Calculated properties

NaCl$_{3}$ (Pnma); r2SCAN meta-GGA; hole mass (along a) 3.8 m_e; hole mass (along b) 5.6 m_e; hole mass (along c) 19 m_e
MnOsSb$_{2}$O$_{6}$ (P2$_{1}$/c); r²SCAN+U; hole mass (at 22° from the normal to the bc plane) 1.1 m_e; hole mass (at 3° from [10−1]) 1.9 m_e; hole mass (along b) 3.5 m_e
Rb3GdBr6 (C2); r²SCAN+rVV10; hole mass (at 4° from [101]) 6.2 m_e; hole mass (along b) 8.3 m_e; hole mass (along [10−1]) 20 m_e
Na$_{2}$CaMnAl$_{2}$(PO$_{4}$)$_{2}$(OH)$_{2}$F$_{4}$ (P$\bar{1}$); r²SCAN+U; hole mass (at 7° from [1−10]) 15 m_e
BaInF5 (P212121); r2SCAN meta-GGA; hole mass (along a) 6.7 m_e; hole mass (along b) 29 m_e
Na$_{3}$BP$_{2}$O$_{8}$ (C2/c); r2SCAN meta-GGA; hole mass (at 4° from a) 6.3 m_e; hole mass (along b) 8.3 m_e
Ti$_{2}$TaO$_{6}$ (C2/m); r²SCAN+U; hole mass (along b) 2.0 m_e; hole mass (at 11° from [10−1]) 8.8 m_e; hole mass (at 18° from [101]) 18 m_e
MnGa$_{2}$Cl$_{8}$ (C2/m); r²SCAN+U+rVV10; hole mass (at 17° from [10−1]) 7.4 m_e; hole mass (along b) 22 m_e
Sr$_{2}$O(SO$_{4}$) (C2/m); r2SCAN meta-GGA; hole mass (along b) 0.84 m_e
C8H5NiS5 (P21); r²SCAN+rVV10; hole mass (at 11° from the normal to the ab plane) 3.3 m_e; hole mass (along b) 14 m_e; hole mass (at 11° from a) 31 m_e
Sr$_{3}$(AsO$_{4}$)$_{2}$ (R$\bar{3}$m); r2SCAN meta-GGA; hole mass (in the ab plane) 5.3 m_e; hole mass (along c) 2.1 m_e
Li$_{3}$DyEr$_{2}$Te$_{6}$ (C2/m); r²SCAN+rVV10; hole mass (normal to the ab plane) 0.42 m_e; hole mass (along b) 0.72 m_e; hole mass (along a) 0.73 m_e
Ca$_{2}$ZnCrN$_{4}$ (Pmn2$_{1}$); r2SCAN meta-GGA; hole mass (along a) 1.5 m_e; hole mass (along b) 3.4 m_e; hole mass (along c) 5.0 m_e
KCu$_{3}$Se$_{2}$ (C2/m); r2SCAN meta-GGA; hole mass (along b) 0.26 m_e; hole mass (at 2° from a) 3.3 m_e; hole mass (at 2° from the normal to the ab plane) 8.0 m_e
SrGa$_{2}$Cl$_{8}$ (P2/c); r²SCAN+rVV10; hole mass (along b) 2.9 m_e; hole mass (at 10° from the normal to the ab plane) 6.7 m_e; hole mass (at 10° from a) 11 m_e
AgCuZrSe$_{3}$ (Cmcm); r2SCAN meta-GGA; hole mass (along a) 0.21 m_e; hole mass (along c) 0.83 m_e; hole mass (along b) 24 m_e
C$_{9}$H$_{11}$NOS (P$\bar{1}$); r²SCAN+rVV10; hole mass (at 20° from [011]) 3.7 m_e; hole mass (at 12° from [01−1]) 9.1 m_e; hole mass (at 8° from the normal to the bc plane) 15 m_e
CaSb$_{3}$O(PO$_{4}$)$_{3}$ (P2$_{1}$/m); r2SCAN meta-GGA; hole mass (along b) 1.3 m_e
Ca$_{5}$Si$_{2}$N$_{6}$ (C2/c); r2SCAN meta-GGA; hole mass (at 8° from a) 0.62 m_e; hole mass (at 8° from the normal to the ab plane) 1.6 m_e; hole mass (along b) 6.0 m_e
BaRu$_{2}$O$_{6}$ (P$\bar{3}$1m); r2SCAN meta-GGA; hole mass (in the ab plane) 0.91 m_e; hole mass (along c) 2.9 m_e
K$_{2}$FeVS$_{4}$ (Fddd); r²SCAN+rVV10; hole mass (along a) 4.0 m_e
Cs$_{2}$Ag$_{2}$PbBr$_{6}$ (C2/m); r²SCAN+rVV10; hole mass (at 6° from c) 0.80 m_e; hole mass (along b) 1.2 m_e; hole mass (at 6° from the normal to the bc plane) 2.0 m_e
PdZrF$_{6}$ (P$\bar{3}$1c); r2SCAN meta-GGA; hole mass (in the ab plane) 26 m_e; hole mass (along c) 10 m_e
TiP2O6F2 (P-3); r²SCAN+rVV10; hole mass (in the ab plane) 4.5 m_e; hole mass (along c) 29 m_e
Ba$_{2}$TeCl$_{2}$ (P$\bar{3}$m1); r²SCAN+rVV10; hole mass (in the ab plane) 1.5 m_e; hole mass (along c) 34 m_e
CuAlSeS (I2$_{1}$2$_{1}$2$_{1}$); r2SCAN meta-GGA; hole mass (along c) 1.1 m_e; hole mass (along b) 1.6 m_e; hole mass (along a) 1.6 m_e
CaTaBO5 (C2/c); r2SCAN meta-GGA; hole mass (at 6° from [101]) 2.4 m_e; hole mass (at 13° from [10−1]) 4.0 m_e; hole mass (along b) 4.3 m_e
Tl$_{4}$Dy$_{3}$TmS$_{8}$ (R$\bar{3}$m); r²SCAN+rVV10; hole mass (in the ab plane) 0.61 m_e; hole mass (along c) 0.20 m_e
KI2 (C2/m); r²SCAN+rVV10; hole mass (at 10° from [10−1]) 0.21 m_e; hole mass (along b) 5.6 m_e; hole mass (at 22° from the normal to the ab plane) 7.1 m_e
Rb$_{2}$NaMg$_{2}$H$_{7}$ (I4/mmm); r2SCAN meta-GGA; hole mass (in the ab plane) 0.85 m_e
LaCoO$_{3}$ (R$\bar{3}$c); r²SCAN+U; hole mass (in the ab plane) 2.6 m_e; hole mass (along c) 1.5 m_e
TlHg$_{2}$AlBr$_{4}$ (P1); r²SCAN+rVV10; hole mass (at 4° from the normal to the bc plane) 0.47 m_e; hole mass (at 7° from [011]) 2.6 m_e; hole mass (at 10° from [01−1]) 4.3 m_e